Computed values

Crystal & Space group & System & Method & Remark & Electron affinity [eV] & lab value \\
\hline
CuMn(PO4)2 & P21/m & (011) surface, ending in O over Cu and O, from the bulk band edges & HSE06 hybrid DFT & - & 7.73 & - \\
triclinic LiReO₄(010) surface & P1̄ & outermost layer O, subsurface LiReO (out of Li₂ReO₂), half a layer of O and LiO₄, from the bulk band edges & HSE06 hybrid DFT & - & 3.41 & - \\
2H delafossite CuInO₂(101̄0) surface & - & outermost layer CuO₂, subsurface 2 In, from the bulk band edges & HSE06 hybrid DFT & - & 4.20 & - \\
monoclinic BaYF₅(110) surface & C2/c & outermost layer F, subsurface Ba, from the bulk band edges & HSE06 hybrid DFT & - & -0.69 & - \\
tetragonal Zn₂SnSiAs₄(101) surface & I4̄ & outermost layer Zn, subsurface As, from the bulk band edges & r2SCAN meta-GGA & - & 4.04 & - \\
tetragonal AgIn₅Te₈(101) surface & P4̄2m & outermost layer 2 Te, subsurface 2 In, from the bulk band edges & HSE06 hybrid DFT & - & 4.50 & - \\
tetragonal Cs₂HgO₂(001) surface & I4/mmm & outermost layer Cs, subsurface O, from the bulk band edges & r²SCAN+rVV10 & - & 0.33 & - \\
ZrSi2O6 & C2/c & (11-1) surface, ending in O over Si, from the bulk band edges & HSE06 hybrid DFT & - & 2.67 & - \\
tetragonal MgHg₂Cd₂Te₅(1110) surface & I4̄m2 & outermost layer MgHg₂Cd₂Te₅, subsurface MgHg₂Cd₂Te₅, from the bulk band edges & HSE06 hybrid DFT & - & 4.51 & - \\
trigonal SrNi₂F₆(101̄0) surface & P3̄1m & outermost layer Ni, subsurface 2 F, from the bulk band edges & HSE06 hybrid DFT & - & 1.92 & - \\
spinel Ni₂GeO₄(311) surface & - & outermost layer half a layer of Ni, subsurface 4 O, from the bulk band edges & HSE06 hybrid DFT & - & 3.42 & - \\
monoclinic Bi₃AsSe₃(001) surface & P2₁/m & outermost layer BiSe, subsurface Se, from the bulk band edges & HSE06 hybrid DFT & - & 4.40 & - \\
monoclinic Sb₄(P₂Se₆)₃(104̄) surface & P2₁/c & outermost layer Se, subsurface Se and Se, from the bulk band edges & HSE06 hybrid DFT & - & 4.09 & - \\
hexagonal La₃CrWO₆S₃(112̄0) surface & P6₃/m & outermost layer half a layer of La, subsurface S, from the bulk band edges & r2SCAN meta-GGA & - & 2.11 & - \\
CaSnO3 & R-3 & (0001) surface, ending in Ca over 3 O, from the bulk band edges & r2SCAN meta-GGA & - & 0.66 & - \\
orthorhombic La₃GaO₆(110) surface & Cmc2₁ & outermost layer O, subsurface La, O and Ga, from the bulk band edges & r2SCAN meta-GGA & - & 0.64 & - \\
orthorhombic CdSb₂(010) surface & Pna2₁ & outermost layer Sb, subsurface Cd, from the bulk band edges & r²SCAN+rVV10 & - & 4.29 & - \\
monoclinic Ba₂GeSe₂S₂(001) surface & P2₁/m & outermost layer Ba, subsurface S, from the bulk band edges & r²SCAN+rVV10 & - & 2.27 & - \\
scheelite CaWO₄(101) surface & - & outermost layer CaO, subsurface O, from the bulk band edges & r2SCAN meta-GGA & - & 1.83 & - \\
orthorhombic NiMoO₄(110) surface & Cmcm & outermost layer O, subsurface Mo and 3 O, from the bulk band edges & r²SCAN+U & - & 6.10 & - \\
trigonal GeAsTe₃(101̄2) surface & P3̄1m & outermost layer Te, subsurface Te, GeAs, Te and Te, from the bulk band edges & HSE06 hybrid DFT & - & 4.27 & - \\
tetragonal Mg₂SnSiP₄(001) surface & I4̄ & outermost layer half a layer of P, subsurface MgSi, from the bulk band edges & HSE06 hybrid DFT & - & 3.91 & - \\
orthorhombic La₃SbN₂(011) surface & Pmmn & outermost layer Sb, subsurface 2 La, from the bulk band edges & HSE06 hybrid DFT & - & 2.32 & - \\
monoclinic Mg₄NiO₅(312̄) surface & C2/m & outermost layer Mg₄NiO₅, subsurface Mg₄NiO₅, from the bulk band edges & HSE06 hybrid DFT & - & 0.29 & - \\
alpha-MgSO₄(110) surface & - & outermost layer O, subsurface S and 2 O, from the bulk band edges & r2SCAN meta-GGA & - & 4.15 & - \\
BaSi2O4(OH)2·2H2O & P21/c & (010) surface, ending in H (out of O2H) over H, OH, O, H, SiOH, 2 O (out of O2H) and BaO, from the bulk band edges & r2SCAN meta-GGA & - & 0.98 & - \\
6H-ZnSe(213̄0) surface & - & outermost layer ZnSe, subsurface ZnSe, from the bulk band edges & HSE06 hybrid DFT & - & 3.95 & ZnSe (F-43m): electron affinity = 4.09 eV (300 K) \\
orthorhombic Nd₃TaO₇(110) surface & C222₁ & outermost layer O, subsurface 2 O, from the bulk band edges & HSE06 hybrid DFT & 4f levels left out & 1.68 & - \\
orthorhombic SrSc₂S₄(101) surface & Pnma & outermost layer S, subsurface ScS, from the bulk band edges & HSE06 hybrid DFT & - & 4.09 & - \\
monoclinic Ca₅GeSe₆(101̄) surface & C2/m & outermost layer Ca₅GeSe₆, subsurface Ca₅GeSe₆, from the bulk band edges & HSE06 hybrid DFT & - & 2.12 & - \\
chalcopyrite AgGaTe₂(101) surface & - & outermost layer Ag, subsurface Te, from the bulk band edges & r²SCAN+rVV10 & - & 4.25 & - \\
Cu(O2)F3 & P2/m & (10-2) surface, ending in half a plane of Cu over OF, from the bulk band edges & HSE06 hybrid DFT & - & 8.08 & - \\